compound; space group; case; functional; remark; result
thorium nitride; -; (001)-oriented film, around 13 angstroms thick, outermost thorium swapped out for yttrium; PBEsol; doubtful; work function 1.96 eV
BaSrCuO₂Br(112̄0); R3m; 4.1 Å thick; LDA; -; electron affinity 1.76 eV